First-principles data

1. slab model of the orthorhombic Pbcn Hf$_{0.5}$Zr$_{0.5}$O$_2$ (111) surface (free-standing, 5 cation layers), Miller indices referred to a 4.9 × 5.7 × 5.2 Å cell, alternating Hf and Zr planes, 2 H$_2$O adsorbed per 48 Å² cell on each surface: r2SCAN on r2SCAN+rVV10 geometries (remark: not checked against measurements) energy relative to the bulk monoclinic (P21/c) phase and free H2O at 0 K 178.7 meV per cation, energy of the crystal that it was cut from relative to the bulk monoclinic (P21/c) phase 107.4 meV per cation
2. vacuum-separated ZrO$_2$ (211) slab containing 5 cation planes and constructed from the antipolar orthorhombic structure (space group Pbca), indices for (a, b, c) = (10.1, 5.3, 5.1) Å, 4 H$_2$O(ads) per 91 Å² on each side: r2SCAN on r2SCAN+rVV10 geometries (remark: not checked against measurements) energy relative to the bulk monoclinic (P21/c) phase and free H2O at 0 K 126.4 meV per cation, energy of the crystal that it was cut from relative to the bulk monoclinic (P21/c) phase 39.8 meV per cation